DFT results

Calculations on CuAlSeS (space group Cc) with r²SCAN yield a D$_{calc}$ of 4.21 g cm⁻³, an E$_{hull}$ (compound itself excluded from the hull) of 5 meV per atom and a cohesive energy of 4.10 eV atom⁻¹. Calculations on KSi$_{2}$P$_{3}$ (space group C2/c) with r²SCAN yield a D$_{calc}$ of 2.30 g cm⁻³, an E$_{hull}$ (compound itself excluded from the hull) of -81 meV per atom and a cohesive energy of 3.83 eV atom⁻¹. Calculations on defect stannite HgIn$_{2}$Te$_{4}$ with r²SCAN+rVV10 yield a D$_{calc}$ of 6.36 g cm⁻³, an E$_{hull}$ (compound itself excluded from the hull) of -16 meV per atom and a cohesive energy of 2.65 eV atom⁻¹. As measured, HgIn2Te4 (phase not stated) has a density of 6.3 g/cm³. Calculations on Cs$_{2}$HfO$_{3}$ (space group Cmcm) with r²SCAN+rVV10 yield a D$_{calc}$ of 6.46 g cm⁻³, an E$_{hull}$ (compound itself excluded from the hull) of -81 meV per atom and a cohesive energy of 5.56 eV atom⁻¹. With optB86b-vdW, we obtain for Sr$_{3}$Ir (space group Cmcm) a D$_{calc}$ of 5.42 g cm⁻³, an E$_{hull}$ (compound itself excluded from the hull) of 4 meV per atom and a Fermi-level density of states of 0.64 per eV per atom. With r²SCAN, we obtain for antiperovskite Co$_{3}$InN a D$_{calc}$ of 9.10 g cm⁻³, an E$_{hull}$ (compound itself excluded from the hull) of 41 meV per atom, a cohesive energy of 4.27 eV atom⁻¹ and a Fermi-level density of states of 0.31 per eV per atom. With rev-vdW-DF2, we obtain for Sc2Se2S (space group R-3m) a D$_{calc}$ of 4.11 g cm⁻³ and an E$_{hull}$ (compound itself excluded from the hull) of 64 meV per atom. With r²SCAN, we obtain for chalcopyrite silver gallium ditelluride a D$_{calc}$ of 5.85 g cm⁻³, an E$_{hull}$ (compound itself excluded from the hull) of -40 meV per atom and a cohesive energy of 2.90 eV atom⁻¹. Experiment gives AgGaTe2 (I-42d) a density of 6.08 g/cm³ (chalcopyrite, 298 K) and a cohesive energy of 2.81 eV per atom (mass spectrometry). With r²SCAN+rVV10, we obtain for AgAlSiSe$_{4}$ (space group I$\bar{4}$) a D$_{calc}$ of 4.70 g cm⁻³, an E$_{hull}$ (compound itself excluded from the hull) of -2 meV per atom and a cohesive energy of 3.84 eV atom⁻¹. With r²SCAN+rVV10, we obtain for Rb$_{2}$HfSe$_{3}$ (space group Cmcm) a D$_{calc}$ of 4.84 g cm⁻³, an E$_{hull}$ (compound itself excluded from the hull) of -55 meV per atom and a cohesive energy of 4.31 eV atom⁻¹. With r²SCAN+rVV10, we obtain for Ta$_{2}$Nb$_{5}$ (space group I4/mmm) a D$_{calc}$ of 10.98 g cm⁻³, an E$_{hull}$ (compound itself excluded from the hull) of 2 meV per atom, a cohesive energy of 7.22 eV atom⁻¹ and a Fermi-level density of states of 1.28 per eV per atom. Calculations on Th$_{3}$NiSi$_{2}$ (space group Pnma) with r²SCAN yield a D$_{calc}$ of 9.57 g cm⁻³, an E$_{hull}$ (compound itself excluded from the hull) of 22 meV per atom, a cohesive energy of 5.97 eV atom⁻¹ and a Fermi-level density of states of 0.69 per eV per atom. With PBEsol, we obtain for Ti$_{8}$W$_{2}$Ir (space group C2/m) a D$_{calc}$ of 9.06 g cm⁻³, an E$_{hull}$ (compound itself excluded from the hull) of 20 meV per atom and a Fermi-level density of states of 1.31 per eV per atom. With r²SCAN+rVV10, we obtain for ordered InSb$_{0.5}$As$_{0.5}$ (space group P$\bar{4}$m2) a D$_{calc}$ of 5.65 g cm⁻³, an E$_{hull}$ (compound itself excluded from the hull) of 23 meV per atom and a cohesive energy of 3.05 eV atom⁻¹. With r²SCAN+rVV10, we obtain for CaLa$_{2}$Te$_{4}$ (space group I$\bar{4}$2d) a D$_{calc}$ of 6.11 g cm⁻³, an E$_{hull}$ (compound itself excluded from the hull) of 20 meV per atom and a cohesive energy of 4.81 eV atom⁻¹. With rev-vdW-DF2, we obtain for Bi$_{2}$OS$_{2}$ (space group P4/nmm) a D$_{calc}$ of 7.51 g cm⁻³ and an E$_{hull}$ (compound itself excluded from the hull) of -7 meV per atom. Calculations on LaSi (lanthanum monosilicide) (space group Cmcm) with r²SCAN yield a D$_{calc}$ of 5.35 g cm⁻³, an E$_{hull}$ (compound itself excluded from the hull) of -32 meV per atom, a cohesive energy of 5.11 eV atom⁻¹ and a Fermi-level density of states of 0.46 per eV per atom. Experiment gives LaSi (Pnma) a density of 5.43 g/cm³ (X-ray). Calculations on Cu$_{2}$SiSeS$_{2}$ (space group Cmc2$_{1}$) with r²SCAN yield a D$_{calc}$ of 4.46 g cm⁻³, an E$_{hull}$ (compound itself excluded from the hull) of 11 meV per atom and a cohesive energy of 3.97 eV atom⁻¹. Calculations on TiGaSi (space group Cmcm) with r²SCAN yield a D$_{calc}$ of 5.40 g cm⁻³, an E$_{hull}$ (compound itself excluded from the hull) of 26 meV per atom, a cohesive energy of 4.57 eV atom⁻¹ and a Fermi-level density of states of 0.50 per eV per atom. Calculations on CsLuCdTe$_{3}$ (space group Cmcm) with r²SCAN+rVV10 yield a D$_{calc}$ of 6.13 g cm⁻³, an E$_{hull}$ (compound itself excluded from the hull) of -14 meV per atom and a cohesive energy of 3.59 eV atom⁻¹. In the lab, it shows a density of 6.106 g/cm³ (orthorhombic, calculated from X-ray cell). With r²SCAN+rVV10, we obtain for BiGaS$_{3}$ (space group Ama2) a D$_{calc}$ of 4.87 g cm⁻³, an E$_{hull}$ (compound itself excluded from the hull) of 43 meV per atom and a cohesive energy of 3.55 eV atom⁻¹. Calculations on YInSe$_{3}$ (space group Pnma) with r²SCAN+rVV10 yield a D$_{calc}$ of 6.00 g cm⁻³, an E$_{hull}$ (compound itself excluded from the hull) of 45 meV per atom and a cohesive energy of 4.41 eV atom⁻¹. Calculations on tetragonal thallium indium selenide with r²SCAN+rVV10 yield a D$_{calc}$ of 7.09 g cm⁻³, an E$_{hull}$ (compound itself excluded from the hull) of -41 meV per atom and a cohesive energy of 3.25 eV atom⁻¹. Experiment gives it a density of 7.18 g/cm³ (tetragonal, single crystal, 293 K). Calculations on IrZn$_{4}$ (space group I4/m) with r²SCAN yield a D$_{calc}$ of 10.94 g cm⁻³, an E$_{hull}$ (compound itself excluded from the hull) of 37 meV per atom, a cohesive energy of 2.80 eV atom⁻¹ and a Fermi-level density of states of 0.30 per eV per atom.